| Crystal | Space group | Theory | Result |
|---|---|---|---|
| As4SeO | Pc | LDA | atomic volume 18.9 Å³/atom |
| In2AlBi3 | P3m1 | MACE-MPA-0 (machine-learned potential) | atomic volume 37.3 Å³/atom |
| Cr2MoO9 | P4/mmm | PBEsol | enthalpy of formation -1.50 eV/atom |
| ZrV3Si8 | C222 | SevenNet-l3i5 (machine-learned potential) | minimum optical phonon frequency ω_min at the Γ point (imaginary modes negative) 96.41 cm-1 |